First-principles data

the aqueous cleavage of the Ge-Ge bond of GeH-Ge at a corner of a ten-atom cage cut from germanium and capped with H, as on a (111) face (a cluster model of germanium) by F⁻, 3 further explicit waters, etchant at 1 mol/L, an alternative to the lowest path found, direct path with no adduct
functional: LC-ωPBE-D3(BJ)/SMD//B3LYP-D4
remark: this method missed its lab check; rough, as a constrained structure stands in for a saddle; ωB97M-V's barriers for Ge and SiGe are far above those from measured etch rates
overall free-energy barrier ΔG‡ (25 °C, largest climb from the reactants or any earlier minimum): 182.3 kJ/mol

Ta-N scission by H₃PO₄ at an oxidized Ta nitride surface (aqueous, cluster model TaO(OH)₂-NHTaO(OH)₂), 1 M etchant, 3 more waters treated explicitly, bond from the metal to the incoming group forms first
functional: PBE0-D3(BJ)/SMD//B3LYP-D4
remark: this method missed its lab check; another path, with a much lower barrier, may be taken instead; rough, as its top isn't a saddle; the metal has fewer neighbors than in many solids, so may react far more easily than its film; the metal may hold too few waters; ωB97M-V's barriers on metals are below measured ones; forms with a further bridge, which can be much lower, were left out
overall free-energy barrier ΔG‡ (25 °C, largest climb from the reactants or any earlier minimum): 38.2 kJ/mol
per-bond log10 TST rate (rate in s⁻¹) for 1 M etchant at T = 25 °C: 6.1

reaction in water in which HO₂⁻ retains its O–O bond while cleaving the Si–O bond of a SiF₃-OSi(OH)₃ cluster used to model SiO₂, 3 additional explicit H₂O, etchant at 1 mol L⁻¹, alternative pathway (associative) rather than the lowest found
functional: ωB97M-V/C-PCM//B3LYP-D4
remark: this method missed its lab check; the vibrations don't confirm a saddle
overall free-energy barrier ΔG‡ (25 °C, largest climb from the reactants or any earlier minimum): 53.8 kJ/mol

aqueous Ge(OH)₃-OGe(OH)₃ + HF₂⁻ reaction (Ge–O cleavage, GeO₂ cluster model), no further explicit waters, etchant at 1 mol/L, associative path
functional: r2SCAN-D4/SMD//B3LYP-D4
remark: this method missed its lab check; the vibrations don't confirm a saddle; with so few waters the barrier may be far off
overall free-energy barrier ΔG‡ (25 °C, largest climb from the reactants or any earlier minimum): 33.2 kJ/mol
per-bond log10 TST rate (rate in s⁻¹) for 1 M etchant at T = 25 °C: 7.0

Ge–Ge scission by HF in aqueous media (germanium modeled as the Ge(GeH₃)(OH)₂–GeH₃ cluster), no added explicit waters, c(etchant) = 1 mol dm⁻³, adduct-free direct pathway
functional: ωB97M-V/C-PCM//B3LYP-D4
remark: this method missed its lab check; ωB97M-V's barriers for Ge and SiGe are far above those from measured etch rates
overall free-energy barrier ΔG‡ (25 °C, largest climb from the reactants or any earlier minimum): 185.8 kJ/mol
per-bond log10 TST rate (rate in s⁻¹) for 1 M etchant at T = 25 °C: -19.8

Sc–O bond cleavage in ScF₂(H₂O)-OSc(OH)₂(H₂O) (a cluster model of Sc₂O₃) by HF in aqueous solution, 1 M etchant, 3 more waters treated explicitly, bond from the metal to the incoming group forms first
functional: LC-ωPBE-D3(BJ)/SMD//B3LYP-D4
remark: this method missed its lab check; the metal has fewer neighbors than in many solids, so may react far more easily than its film; the metal may hold too few waters; ωB97M-V's barriers on metals are below measured ones; forms with a further bridge, which can be much lower, were left out
overall free-energy barrier ΔG‡ (25 °C, largest climb from the reactants or any earlier minimum): 42.3 kJ/mol
per-bond log10 TST rate (rate in s⁻¹) for 1 M etchant at T = 25 °C: 5.4

aqueous Si-Si bond oxidation reaction SiH(SiH₃)₂-SiH₃ + H₂O₂ (cluster model of silicon), microsolvated with 1 extra H2O, 1 mol·L⁻¹ etchant, oxidation in several steps
functional: DLPNO-CCSD(T)/CBS//B3LYP-D4 plus ωB97M-V/SMD solvation
remark: this method missed its lab check
overall free-energy barrier ΔG‡ (25 °C, largest climb from the reactants or any earlier minimum): 152.4 kJ/mol
per-bond log10 TST rate (rate in s⁻¹) for 1 M etchant at T = 25 °C: -13.9

the aqueous oxidation of the Si-Sn bond of SiH3-SnH3 (a cluster model of SiGeSn) by HO2⁻, 3 further explicit waters, etchant at 1 mol/L, multistep oxidation
functional: LC-ωPBE-D3(BJ)/SMD//B3LYP-D4
remark: this method missed its lab check
overall free-energy barrier ΔG‡ (25 °C, largest climb from the reactants or any earlier minimum): 64.7 kJ/mol
per-bond log10 TST rate (rate in s⁻¹) for 1 M etchant at T = 25 °C: 1.5